At the HSE06 level, tetragonal GaN (gallium(III) nitride) (space group P4$_2$/mnm, no. 136) (remark: doubtful: it includes the strain energy of another functional's geometry) shows a relative energy vs. the wurtzite polymorph of 52.03 meV atom⁻¹.